With DFT (PBE), we obtain for Si substituting for C in TaWC (P3m1) (1 in 9) a density of states within about 0.4 eV of the Fermi level of 0.359 states/eV per atom. With DFT (PBE), we obtain for Hg substituting for In in InBi (F-43m) (1 in 16) a density of states within about 0.4 eV of the Fermi level of 0.186 states/eV per atom. Calculations on Cl substituting for S (site 4 of 4) in W3ReS8 (Pmm2) (6.25% Cl) with vdW-DF-cx yield a density of states within about 0.4 eV of the Fermi level of 0.147 states/eV per atom. Calculations on ReSi (P213) with DFT (PBEsol) yield a density of states within about 0.4 eV of the Fermi level of 0.605 states/eV per atom. With r2SCAN meta-GGA, we obtain for Ge5C3 (Cm) a density of states within about 0.4 eV of the Fermi level of 0.117 states/eV per atom. Calculations on Pb substituting for Al in TaAlB4 (Pmmm) (1 in 4) with SCAN yield a density of states within about 0.4 eV of the Fermi level of 0.232 states/eV per atom. With LDA (VWN), we obtain for IrPt (P4/mmm) a density of states within about 0.4 eV of the Fermi level of 1.294 states/eV per atom, a Drude plasma energy (mean over directions) of 8.678 eV, a Drude plasma energy (in the basal plane) of 8.467 eV, a Drude plasma energy (along c) of 9.084 eV, a resistivity times mean free path, ρλ (mean over directions) of 3.936 10⁻¹⁶ Ω m² and a resistivity times mean free path, ρλ (in the basal plane) of 4.152 10⁻¹⁶ Ω m². With DFT-LDA, we obtain for In substituting for Al in gamma-TiAl (1 in 16) a density of states within about 0.4 eV of the Fermi level of 0.873 states/eV per atom. With rVV10, we obtain for a substitutional Ag dopant in fcc Cu (1 in 27) a density of states within about 0.4 eV of the Fermi level of 0.284 states/eV per atom. With r2SCAN meta-GGA, we obtain for In substituting for Ge (7-fold site) in NaGe5 (P-421m) (10% In) (remark: doubtful) a density of states within about 0.4 eV of the Fermi level of 0.204 states/eV per atom. Calculations on a neutral O interstitial in HfTiSi4 (F222) (36-atom cell) with r2SCAN meta-GGA yield a density of states within about 0.4 eV of the Fermi level of 0.301 states/eV per atom. With DFT (PBEsol), we obtain for CrMnO4 (Cmmm) a density of states within about 0.4 eV of the Fermi level of 0.391 states/eV per atom, a spin polarisation near the Fermi level of -64.13 % and a largest spin moment on one atom of 2.120 μB. With TPSS, we obtain for a neutral Al vacancy in Ga2AlPSb2 (P3m1) (24-atom cell) a density of states within about 0.4 eV of the Fermi level of 0.301 states/eV per atom. With DFT (PBEsol), we obtain for LuNi2B2C (I4/mmm) (remark: doubtful) a density of states within about 0.4 eV of the Fermi level of 0.388 states/eV per atom. With r2SCAN meta-GGA, we obtain for TiIn3O6 (R3) a density of states within about 0.4 eV of the Fermi level of 0.267 states/eV per atom, a spin polarisation near the Fermi level of 57.16 % and a largest spin moment on one atom of 0.321 μB. Calculations on ScZr (P3m1) with DFT (PBE) yield a density of states within about 0.4 eV of the Fermi level of 1.399 states/eV per atom.